Computed values

- ZnTe (space group F-43m) doped with 2.8×10²⁰ cm⁻³ As occupying 1.56% of the Te sublattice, neutral dopants in a periodic supercell, lattice constants fixed at the undoped r2SCAN+rVV10 values, without SOC: LAK on r2SCAN geometries (remark: not checked against measurements) impurity potential seen by holes 0.14 eV from E_V at a crystal momentum transfer of 0.45 Å⁻¹ (rms matrix element × V_cell) 30 eV Å³
- ZrSiO4 (I41/amd), Al on Si's site next to N on O's site, charge +3, spin 1/2, about C1 symmetry, nucleus: Zr with 8 O at 2.08 to 2.65 Å, 3.44 Å from the atom with the most spin: r2SCAN on HSE06 geometries (remark: the isotropic part lacks core polarization; in a test radical the isotropic part was over 25% off the all-electron value) ⁹¹Zr anisotropic hyperfine coupling constant b (A∥ = a + 2b) -1.85 MHz
- orthorhombic Hf0.5Zr0.5O2 between W(001) electrodes with 6.0 more O per nm², Hf atom (bonded to 6 O at 2.01 to 2.20 Å and 1 H at 2.30 Å; bonded to the added H; 3.0 Å into the orthorhombic Hf0.5Zr0.5O2 from the electrode's outer plane that the polarization points away from) at interstitial H (0.9 Å outside the electrode's outer plane that the polarization points away from) in a stack: LAK ΔSCF on r2SCAN geometries (remark: atoms' shifts narrowly missed their lab check; one small model of the interface; the stack has a lower, rebuilt form; the shift's zero is unsure by a few tenths of an eV; the frozen core made Hf's shifts 21% too large in test molecules) Hf 4f core-level binding-energy shift relative to the mean line 3 to 5.5 Å from the metal in the defect-free orthorhombic Hf0.5Zr0.5O2 -0.14 eV
- amorphous In-Ga-Zn oxide (In:Ga:Zn = 3:1:1), Ga atom (with a share of the trapped electrons; neighbours O at 1.84, 1.84 and 1.89 Å; nearest metal In at 2.74 Å; 1.67 Å from the defect) at an O vacancy with one H 3.6 Å away (charge -1; as H on metal; the missing O was bonded to 3 In; the metals nearest to the vacant site are Ga at 1.7 Å, In at 1.7 Å, In at 2.3 Å, In at 3.1 Å and In at 3.1 Å): HSE06 ΔSCF on r2SCAN geometries (remark: not checked against measurements; a learned potential made the glass; it may ionize in a larger cell; metals trap two of the electrons, and in HSE06 such forms are almost never as stable as charge +1; without the cell's charged background, about 0.2 eV higher per unit of positive charge) Ga 2p BE shift vs. mean Ga BE of the defect-free film -0.71 eV
- pristine tungsten (110) substrate, surface W atom (bonded to 10 W, and to C of the adsorbate; 0.1 Å above the adsorbate-free surface's top heavy atom; one of 2 alike) beside intact adsorbed hexafluorobutadiene, coverage 0.88 × 10¹⁴ cm⁻²: r2SCAN on r2SCAN+rVV10 geometries (remark: at best metastable, as a reacted form is lower) ground-state partial charge on W from Bader analysis 0.30 e, atoms-in-molecules (AIM) charge on W with the core vacancy present and its charge counted -0.31 e, range (max − min) of W 4f7/2 shifts over like atoms in the initial-state approximation 0.06 eV
- solid C9H27Ge3P (SMILES [CH3][Ge]([CH3])([CH3])[P]([Ge]([CH3])([CH3])[CH3])[Ge]([CH3])([CH3])[CH3]), molecular crystal, space group P21/c, Z = 4 in the primitive cell, hypothetical structure based on the Si analogue: rev-vdW-DF2 (remark: this method missed its lab check on differences between like compounds; melting and decomposition are ignored; this functional's sublimation energies depend on the pseudopotentials) log10 vapour pressure (Pa) at 0 °C -1.0, log10 vapour pressure (Pa) at 25 °C 0.4, log10 vapour pressure (Pa) at 50 °C 1.6, log10 vapour pressure (Pa) at 100 °C 3.5, solid–vapour equilibrium temperature at 1 Torr 335 K
- hydroxylated monoclinic ZrO2(-111) with 4.5 bridging OH per nm², ordered monolayer of the silanetriol C18H40O3Si (O-H* + R-Si(OH)3 → O-Si(OH)2R* + H2O, R = octadecyl), surface density 4.51 molecules per nm², 2 in each cell: rev-vdW-DF2 (remark: not checked against measurements; the silanes aren't cross-linked; includes a rearrangement of the surface) average reaction energy per adsorbate (uncoated surface and gas as reference, negative = favourable) -2.43 eV, ΔE_rxn per unit area (vs uncoated surface + gas, negative if exothermic) -11.0 eV/nm²
- O interstitial near the SiO2/4H-SiC(11-20) interface, 1.7 Å into the 4H-SiC from interface 2, bonded to 3 Si at charge +2, bonded to 1 C + 1 Si at charge -2: HISS (remark: one site in one model; includes a wider rearrangement of the stack; the defect moves or rebonds away from this site; not converged with the cell's size; the same calculation in HSE06 missed its lab check) +2/0 CTL referenced to the 4H-SiC VBM 1.12 eV
- formation of SiH2N(CH3)2* and H* from SiH3N(CH3)2* on the Co/Si-terminated CoSi(100) slab with PF3 preadsorbed at a surface density of 4.3 nm⁻², 1.17 nm² surface supercell: harmonic transition-state theory on optB88-vdW//rev-vdW-DF2 (remark: the same calculation in rev-vdW-DF2 missed its lab check on clean surfaces' barriers; may be too fast, as any rise to the separated fragments isn't counted) log10(reaction probability per collision from the gas) at 300 °C, site blocking by the layer ignored 0.0
- reaction Ir(acac)3* → Ir(CH3C(O)CC(CH3)O)(acac)2* + H* on Ir(111) predosed with 11.2 Al per nm², 1.61 nm² cell, acac: acetylacetonate: r2SCAN+rVV10//rev-vdW-DF2 (remark: the same calculation in rev-vdW-DF2 missed its lab check on clean surfaces' barriers; the surface itself rearranges; the layer rearranges into a higher form than its reference, and a lower one may exist; the search may have missed a lower arrangement of the layer) E_a from the adsorbed reactant 1.41 eV
- W/o-Hf0.5Zr0.5O2/W stack in short circuit ((001)-oriented Pca2_1 film, (110)-oriented metal), 8 cation planes thick, ordered alloy, bcc W strained to fit the film, single domain, polarization counted from cubic fluorite, with Ga in place of all the outermost cations and 1/2 O removed for each outermost cation at its top interface, polarized toward the top interface, planes counted from the interface that the polarization points away from: r2SCAN+rVV10 (remark: not checked against measurements; an interface reacted) layer-resolved out-of-plane cation–anion polar shift (cation layer 2) 0.29 Å, layer-resolved out-of-plane cation–anion polar shift (cation layer 3) 0.30 Å, layer-resolved out-of-plane cation–anion polar shift (cation layer 4) 0.30 Å, layer-resolved out-of-plane cation–anion polar shift (cation layer 5) 0.30 Å, layer-resolved out-of-plane cation–anion polar shift (cation layer 6) 0.30 Å, layer-resolved out-of-plane cation–anion polar shift (cation layer 7) 0.30 Å
- Ni2Al3 (P-3m1), palladium diffusing by the vacancy mechanism, occupying the Ni lattice site, associated with a missing Ni atom: PBEsol on r2SCAN geometries (remark: the same calculation in r2SCAN missed its lab check; the whole cell distorts, so it may depend on the cell's size) E_a for diffusion at constant c_v 2.47 eV
- HfO2 (Pca21), Sr on Hf's site, net spin 0 μB at charge 0 and 1 μB at charge -1: HISS (remark: a lower electronic state was found; one charge is never the lowest (negative U); such values missed their lab check) Franck–Condon relaxation energy in charge state 0 after a vertical transition from charge state -1 2.90 eV, S_HR in charge state 0, from the geometry of charge state -1 77, effective phonon energy at charge 0, 0/-1 configuration coordinate 35 meV, effective phonon energy at charge -1, 0/-1 configuration coordinate 24 meV
- Ga2O3 (amorphous), 13 O atoms (those within 4 Å of the defect) at interstitial H (charge -1; as H on metal; nearest metals Ga at 1.6 Å, Ga at 2.8 Å, Ga at 2.9 Å, Ga at 3.0 Å and Ga at 3.2 Å): r2SCAN (remark: not checked against measurements; a learned potential made the glass; usually not the lowest form at this charge; without the cell's charged background, about 0.2 eV higher per unit of positive charge) mean initial-state O 1s core-level shift (CLS) in binding energy vs. the same atoms without the defect -0.26 eV
- hexagonal La2O3 (P-3m1), hafnium substitutional on lanthanum, overall spin moment 0 μB when the defect charge is +1, 1 μB when it is 0, metastable arrangement when it is +1: r2SCAN (remark: a lower state was found; one charge is never the lowest (negative U); this method missed its lab check) transition level ε(+/0) measured from the VBM 4.02 eV, transition level ε(+/0) measured down from the CBM 0.20 eV
- (100)-(2×1) Si0.5Ge0.5 with one F on each dimer atom, etch step (*Ge)GeF3 → *GeF + GeF2(g) (GeF2 leaving; once the site has reacted with 2 F2), surface unit cell of 1.22 nm²: transition-state theory on rev-vdW-DF2//r2SCAN+rVV10 (remark: r2SCAN+rVV10 missed its lab check on barriers; one random arrangement of the alloy; other bonds change too; the products lie above the transition state) log10 of the rate constant for crossing the barrier (in s⁻¹) at 25 °C -1.1, log10 of the rate constant for crossing the barrier (in s⁻¹) at 250 °C 5.1, log10 of the rate constant for crossing the barrier (in s⁻¹) at 600 °C 8.5
- Mg-Hf co-doped wurtzite AlN with 16.7% Mg and 16.7% Hf on the cation sites, (0001) epitaxial film, biaxial strain of -2%, alloy modelled by one Al32Mg8Hf8N48 SQS, spatially uniform P reversal passing through hexagonal BN-like layers: LDA (remark: not checked against measurements) polarization reversal barrier 370.3 meV per formula unit, ΔE between final and initial polarization states, E_final − E_initial, with dopants kept on their original sites -6.1 meV per formula unit, P_s along c (ΔP/2) 129.3 μC/cm2
- Hf at the coincidence-site-lattice interface Ru(0001)/β-Si3N4(0001), substituting for Ru 0.9 Å from the interface plane, one solute atom per 1.58 nm², matched at 25:3 surface cells, rotated by 30°, Si3N4 strained by 2.6% and 2.6%: r2SCAN (remark: not checked against measurements; an idealized interface, with no sites tried inside the Si3N4) segregation energy relative to a substitutional site in bulk Ru (negative = favorable segregation) -1.57 eV
- zinc-blende GaAs (F-43m), Pt on Ga's site, charge +1, spin 1, about Cs symmetry, nucleus: Ga with 4 As at 2.44 to 2.47 Å, 4.04 Å from the atom with the most spin, mean of 3 alike: DD-PBE0 on HSE06 geometries (remark: the ground state is unsure; sensitive to the k-mesh) net unpaired spin inside the atomic Voronoi polyhedron 0.027 electrons
- bilayer of GaSe-type Ga2SSe (S-Ga-Ga-Se from the bottom) on HfS2 in AbC CaaC stacking, bottom-up stacking notation, uppercase anions, strained into a commensurate 1×1 cell: optB86b-vdW (remark: not checked against measurements) electrostatic potential difference (vacuum above minus vacuum below) 357.3 mV
- P21/c monoclinic phase of Hf0.75Zr0.25O2 with Sc dopants at 6.25% of cation sites and charge-neutralizing O vacancies at 1.56% of sites, cell and ions relaxed to zero stress, single Hf23Zr7Sc2O63 SQS cell: HSE06 on r2SCAN+rVV10 geometries (remark: not checked against measurements) relative energy with respect to the ferroelectric Pca2_1 phase -68.4 meV per formula unit
- transition state for the gas-phase abstraction reaction Ti(CH3)Cl3 + H → Ti(CH2)Cl3 + H2, doublet pathway: ωB97X-D3(BJ) C···H separation in the bond undergoing cleavage 1.32 Å, Mayer bond order of the breaking C–H bond 0.48, forming H–H bond length 0.96 Å, Mayer BO (H-H, forming) 0.48
- sublimation 2 Ho(O2CtBu)3(s) → Ho2C30H54O12(g), chain structure, space group P63/m, an ordered model of a disordered crystal: rev-vdW-DF2 (remark: this method missed its lab check on differences between like compounds; the volume may be wrong, to judge by measurements; this functional's sublimation energies depend on the pseudopotentials) static sublimation energy without vibrational contributions 302.0 kJ/mol, solid-to-gas enthalpy change at 298 K 297.4 kJ/mol
- the aqueous reaction HOCl + SiH2(OH)(AsH2) → HCl + SiH2(OH)(OAsH2), undissociated molecules at 1 mol/L in pure water, no explicit solvent: LC-ωPBE-D3(BJ)/SMD//B3LYP-D4 (remark: checked against only a few measurements) G(products) − G(reactants) at 25 °C -298.7 kJ/mol